DFT results

At the r2SCAN on r2SCAN+rVV10 geometries level, the adsorbed product of the step O-H* + O-Zr(OH)3* → (O)2Zr(OH)2* + H2O (earlier: ZrCl4 binds at O-H and loses Cl as HCl, then H2O replaces the grafted group's Cl with OH, releasing HCl (three times)) on hydroxylated monoclinic HfO2(-111) surface (2.3 terminal OH/nm², 2.3 bridging OH/nm²) (adsorbed at an areal density of 0.76/nm²) (remark: the product may have lower forms) shows a shift of the vacuum level by the adsorbate (relative to the adsorbate-free surface) of -0.39 eV.